[r²SCAN] a-In-Zn-O (cation ratio In:Zn = 1:5), O atom (bonded to 4 Zn; 2.97 Å from the defect) at an O vacancy holding one H (charge +1; as H on metal; the missing O was bonded to 4 Zn; nearest metals Zn at 1.9 Å, Zn at 2.0 Å, Zn at 2.1 Å, Zn at 3.1 Å and Zn at 3.1 Å) (remark: not checked against measurements; a learned potential made the glass; without the cell's charged background, about 0.2 eV higher per unit of positive charge; with the core hole its sign may differ): initial-state O 1s core-level shift (CLS) from the mean O binding energy in the defect-free film = 0.12 eV, ΔEB(O 1s, initial state) with respect to the same site in the defect-free cell = -0.05 eV
[PBEsol + Landauer transport] Mo substituting for Al at the Σ11 (113)[1-10] symmetric tilt grain boundary in L12 Al3Sc, 0.9 solute atoms per nm² (remark: the same calculation in r2SCAN missed its lab check on pure metals' clean boundaries; may not be converged): solute-induced increase in specific grain boundary resistance = -0.060 fΩ m², resistance–area product (RA) = 1.66 fΩ m², average reflection probability R = 48.8 %, G/A (Landauer) = 0.2943 ×10¹⁵ S/m²
[r2SCAN+rVV10] HfF4(100), ligand transfer F* + Al(CH3)3 → CH3* + AlF(CH3)2, which hands CH3 to a top Hf atom (originally bonded to 6 F; already with 1 CH3 in place of as many F), 1.52 nm² cell: zero-point energy change upon adsorption prior to reaction = 0.05 eV
[one-shot HSE06 on r2SCAN+rVV10 orbitals and geometries] unsupported (001) nanosheet comprising 6 cationic layers of antipolar Pbca-ZrO2, orientation indexed to a 10.1 × 5.3 × 5.1 Å cell, clean slab, 1 substitutional Si at Zr sites in each 53 Å² lateral cell, dopants one cation layer below the surface (remark: not checked against measurements): E_sol (α-cristobalite in, m-ZrO2 out) = 0.834 eV per Si
[harmonic transition-state theory on r2SCAN+rVV10//rev-vdW-DF2] elementary step N2O* → NO* + N* on Cl-covered Rh(111) with 6.0 preadsorbed Cl atoms per nm², cell cross-section 1.01 nm^2 (remark: the same calculation in rev-vdW-DF2 missed its lab check on clean surfaces' barriers; the barrier may be too high, as the path starts above the reactants' lowest state; the slab's lower magnetic state isn't used): log10 of the forward rate constant in s⁻¹ at 200 °C = 4.7, log10 of the forward rate constant in s⁻¹ at 300 °C = 6.0, log10 of the forward rate constant in s⁻¹ at 400 °C = 6.9, 300 °C reverse rate constant per site at unit coverages, log10(k/s⁻¹) = -2.4, log10(reaction probability per collision from the gas) at 300 °C, site blocking by the layer ignored = -4.0
[ωB97M-V/SMD//B3LYP-D4 with no outer waters] [Fe(C6H4O2)2]2- in aqueous media, square planar, quintet, ligand bound by 4 phenolic O; ligand, in any protonation state: catecholate: highest occupied MO energy = -6.907 eV, E(LUMO) (may correspond to a diffuse state) = 1.023 eV, continuum solvation energy = -698.6 kJ/mol, molecular dipole moment referenced to the center of mass = 0.02 D
[HSE06 on r2SCAN geometries] amorphous mixed oxide of indium, gallium and zinc in the atomic proportions 2:3:1, O atom (bonded to 1 In, 1 Ga and 1 Zn at 1.84 to 2.07 Å), defect-free, melt-quenched sample 7 (remark: such values missed their lab check; a learned potential made the glass): ¹⁷O quadrupole coupling C_Q (eQV_zz/h) = 5.67 MHz
[PBEsol on HSE06 geometries] sinoite (N2OSi2), Ni on the Si site, charge -1, spin 3/2, about C1 symmetry, nucleus: Ni with 1 O at 1.78 Å and 3 N at 1.87 to 1.88 Å, part of the defect and with the most spin (remark: not checked against measurements): NQCC of ⁶¹Ni = 22.7 MHz
[LAK ΔSCF on r2SCAN geometries] amorphous mixed oxide of indium, gallium and zinc in the atomic proportions 1:1:2, Zn atom (neighbours O at 1.94, 1.99 and 2.04 Å; H at 1.64 Å; nearest metal Zn at 2.70 Å; 1.64 Å from the defect) at an O vacancy with one H 2.1 Å away (charge -1; as H on metal; the missing O was bonded to 2 Ga and 1 Zn; the metals nearest to the vacant site are Ga at 1.4 Å, Ga at 1.4 Å, Zn at 2.1 Å, In at 3.1 Å and Zn at 3.1 Å) (remark: not checked against measurements; a learned potential made the glass; metals trap two of the electrons, and in HSE06 such forms are almost never as stable as charge +1; without the cell's charged background, about 0.2 eV higher per unit of positive charge): Zn 2p binding energy relative to the average for zinc in the defect-free film = -0.21 eV
[rev-vdW-DF2//r2SCAN+rVV10] initially bare 4H-SiC(11-20), after adsorbing 29.8 H per nm², removal of one surface atom as CH4(g), 1.07 nm² cell (remark: not checked against measurements; a rebuilt layer, which a real surface needn't reach; an upper bound): lowest-energy removal cost among the sites examined, any ligands taken off the surface = 2.04 eV
[G0W0@ωB97X-D3(BJ)//ωB97X-D3(BJ)] gaseous SnMe3(acac), name: (acetylacetonato)trimethyltin (remark: not checked against measurements): vertical ionization energy from occupied level 8 (counted from the HOMO, degenerate levels as one) = 13.2 eV, vertical ionization energy from occupied level 9 (counted from the HOMO, degenerate levels as one) = 13.4 eV, vertical ionization energy from occupied level 10 (counted from the HOMO, degenerate levels as one) = 13.6 eV, vertical ionization energy from occupied level 11 (counted from the HOMO, degenerate levels as one) = 13.9 eV, vertical ionization energy from occupied level 12 (counted from the HOMO, degenerate levels as one) = 14.4 eV, vertical ionization energy from occupied level 13 (counted from the HOMO, degenerate levels as one) = 14.6 eV
[LC-ωPBE-D3(BJ)/SMD//B3LYP-D4] reaction of HF2⁻(aq) with the low-k SiOCH model cluster Si(OH)3-CH3 that cleaves the Si–C bond, 1 further explicit water, etchant at 1 mol/L, associative path (remark: this method missed its lab check; B3LYP-D4 and ωB97M-V disagree, so the saddle may be misplaced; with so few waters the barrier may be far off): Gibbs free energy barrier at 25 °C (largest rise from the reactants or any preceding minimum) = 159.1 kJ/mol, log10 of the Eyring rate constant per bond (s⁻¹) at 25 °C and 1 M etchant = -15.1
[r²SCAN] calcium- and hafnium-codoped wurtzite AlN, with 8.33% and 8.33% of cation sites occupied, respectively, (0001) layer under equibiaxial strain of -3%, one Al40Ca4Hf4N48 special quasi-random cell, domain-wall-free polarity inversion through the h-BN-like layered structure (remark: the same calculation in r2SCAN+rVV10 missed its lab check; real films switch at far lower fields): ideal coercive field from the steepest point of the switching energy profile, forward = 50.2 MV/cm, intrinsic switching field from the maximum slope of the energy path, backward = 47.3 MV/cm
[RPBE//r2SCAN+rVV10] β-Si3N4(0001) with a mixed termination of 6.0 NH2 nm⁻² and 6.0 NH nm⁻², etch step (*N)2(*NH)Sn(NH2) + HF(g) + H2O(g) → (*N)2(*NH)SnF + H2O(g) + NH3(g) (HF replacing NH2, with H2O as the proton's relay; Sn in place of the reacting Si atom), supercell cross-section 1.50 nm² (remark: not checked against measurements; a proton is already shared or passed in the adsorbed state): E_coads (both molecules before reaction, negative when bound) = -0.72 eV
[HSE06] HfO2 (Pca21), Sc on Hf's site next to Zr on Hf's site, charge 0, spin 1/2, about C1 symmetry, nucleus: Hf with 7 O at 2.02 to 2.25 Å, 2.25 Å from the atom with the most spin (remark: the electron may be partly the host's own): net spin within the atom's Voronoi cell = -0.011 electrons, p-orbital spin population in the atom's PAW sphere = -0.001 electrons, atomic d spin population ρd (PAW sphere) = -0.011 electrons
[RPBE + harmonic transition-state theory on rescaled r2SCAN geometries and vibrations] Ta (#229), B_{i} migration, B2H6 and H2 partial pressures of 1 bar each, dilute-solution approximation, compound formation neglected (remark: the same calculation in r2SCAN missed its lab check on diffusivities; beyond the dilute limit, so only a formal value): log10 permeability in atoms/(m·s) at 100 °C = 15.1, log10 permeability in atoms/(m·s) at 400 °C = 20.7, log10 permeability in atoms/(m·s) at 800 °C = 23.4